Crystal  Symmetry  Theory  net magnetic moment μ [Bohr magnetons per atom]
KPbLuF6  P-6  PBE  0.00
LiBaInSb<sub>2</sub>  I-4m2, #119  r2SCAN  0.00
LiSrSb  P6<sub>3</sub>/mmc, #194  LAK  0.00
Ba<sub>2</sub>Ni<sub>3</sub>N<sub>2</sub>  Cmce, #64  r2SCAN  0.17
Ni<sub>2</sub>Ir<sub>2</sub>Be<sub>3</sub>B  Cmmm, #65  PBE  0.00
CuMg2InSe4  Pmn21  r2SCAN  0.00
InNbO4  P2/c  r2SCANh  0.00
Na<sub>2</sub>FeO<sub>3</sub>  P1, #1  r2SCAN+U  0.22